{"formula": "bare Mo(110) versus amorphous Si3N4 with 4.3 NH2 and 4.3 NH per nm²", "case": "initial uptake of MoCl5 after the inhibitor hexafluoroacetylacetone (enol) (100 Pa; a full layer wherever it stays), precursor at 10 Pa", "xc": "transition-state theory on optB88-vdW//r2SCAN+rVV10 (no better than guessing on published processes)", "remark": "r2SCAN+rVV10 missed its lab check on sticking probabilities; first steps on ideal surfaces, not a film's selectivity; one patch of a glass that a learned potential made; the limits are for a further step that takes 1 s or no time; the slab has a lower form; this approach missed its lab check on selectivity; uptake on Mo(110) is rough; uptake on Si3N4 is rough", "lower limit of the common logarithm of the Mo(110)-to-Si3N4 uptake-rate ratio at 250 °C": -1.2, "lower limit of the common logarithm of the Mo(110)-to-Si3N4 uptake-rate ratio at 400 °C": -3.8, "lower limit of the common logarithm of the Mo(110)-to-Si3N4 uptake-rate ratio at 550 °C": -5.5, "orders of magnitude by which uptake on Mo(110) is faster than on Si3N4 at 250 °C, upper limit": 0.5, "orders of magnitude by which uptake on Mo(110) is faster than on Si3N4 at 400 °C, upper limit": 0.5, "orders of magnitude by which uptake on Mo(110) is faster than on Si3N4 at 550 °C, upper limit": 0.5}